When La2AgInS5 (space group Cmc21) is calculated with r2SCAN shifted to the HSE06 gap, the RI at 589 nm (along a) is 2.89, the n_b(589 nm) is 2.88 and the index of refraction for c-polarized light (589 nm) is 2.93.
We ran r2SCAN+U+rVV10 shifted to the HSE06 gap on Tl2NiCl5 (space group P4/mmm) and found that its RI at 589 nm (polarization ⊥ c) is 2.28 and its index of refraction for c-polarized light (589 nm) is 2.18.
When Cs2CaPu3O12 (space group P-1) is calculated with r2SCAN shifted to the HSE06 gap, the refractive index at 35° from [001] at a wavelength of 589 nm is 2.07, the refractive index at 56° from [001] at a wavelength of 589 nm is 2.19 and the n(589 nm) at 52° from the b axis is 2.37.
When MnF₂·2H₂O (space group C2/m, monoclinic) is calculated with r2SCAN+U+rVV10 shifted to the HSE06 gap, the refractive index at 36° from [001] at a wavelength of 589 nm is 1.45, the n_b(589 nm) is 1.50 and the refractive index n at 48° from [100] (λ = 589 nm) is 1.51.
We ran r2SCAN+U shifted to the HSE06 gap on Ba₃Cr₂SbO₉ (space group Ama2, orthorhombic) and found that its RI at 589 nm (along a) is 1.43, its n_b(589 nm) is 2.07 and its index of refraction for c-polarized light (589 nm) is 2.05.
We ran r2SCAN shifted to the HSE06 gap on Li₂(BH₄)(NH₂) (space group R-3, rhombohedral) and found that its RI at 589 nm (polarization ⊥ c) is 1.55 and its index of refraction for c-polarized light (589 nm) is 1.54.
We ran r2SCAN+rVV10 shifted to the HSE06 gap on C₂₀H₈Br₂O₂ (space group P2₁/c, monoclinic) and found that its refractive index n at 28° from [100] (λ = 589 nm) is 1.60, its refractive index at 21° from [001] at a wavelength of 589 nm is 2.23 and its n_b(589 nm) is 2.58.
We ran r2SCAN shifted to the HSE06 gap on Sr₂B₂O₅ (space group P-1, triclinic) and found that its refractive index n at 31° from [100] (λ = 589 nm) is 1.59, its n(589 nm) at 35° from the b axis is 1.66 and its refractive index at 40° from [001] at a wavelength of 589 nm is 1.66.
When C2H6AlBr3Te (space group Pbcm) is calculated with r2SCAN+rVV10 shifted to the HSE06 gap, the RI at 589 nm (along a) is 1.85, the n_b(589 nm) is 1.84 and the index of refraction for c-polarized light (589 nm) is 1.88.
We ran r2SCAN+rVV10 shifted to the HSE06 gap on C₂H₁₀F₇N₂Ta (space group C2/c, monoclinic) and found that its refractive index at 29° from [001] at a wavelength of 589 nm is 1.50, its n_b(589 nm) is 1.50 and its refractive index n at 46° from [100] (λ = 589 nm) is 1.52.
When K₂Co₃(SO₄)₃(OH)₂·2H₂O (space group Cmc2₁, orthorhombic) is calculated with r2SCAN+U shifted to the HSE06 gap, the RI at 589 nm (along a) is 1.64, the n_b(589 nm) is 1.62 and the index of refraction for c-polarized light (589 nm) is 1.63.
We ran r2SCAN+U shifted to the HSE06 gap on CsScVF₆ (space group Imma, orthorhombic) and found that its RI at 589 nm (along a) is 1.53, its n_b(589 nm) is 1.50 and its index of refraction for c-polarized light (589 nm) is 1.54.
We ran r2SCAN+U+rVV10 shifted to the HSE06 gap on TlMoOI₄ (space group C2, monoclinic) and found that its refractive index n at 8° from [100] (λ = 589 nm) is 2.89, its RI at 589 nm (close to the ab-plane normal) is 3.08 and its n_b(589 nm) is 3.35.
We ran r2SCAN+rVV10 shifted to the HSE06 gap on Sr₂BiSbS₅ (space group Cmc2₁, orthorhombic) and found that its RI at 589 nm (along a) is 3.82, its n_b(589 nm) is 4.00 and its index of refraction for c-polarized light (589 nm) is 3.67.
We ran r2SCAN+U+rVV10 shifted to the HSE06 gap on Cs₂MnBr₂Cl₄ (space group I4/mmm, tetragonal) and found that its RI at 589 nm (polarization ⊥ c) is 2.44 and its index of refraction for c-polarized light (589 nm) is 3.26.
We ran r2SCAN+rVV10 shifted to the HSE06 gap on BaMgS₂ (space group P2₁/c, monoclinic) and found that its refractive index n at 19° from [100] (λ = 589 nm) is 2.22, its n_b(589 nm) is 2.23 and its refractive index at 33° from [001] at a wavelength of 589 nm is 2.24.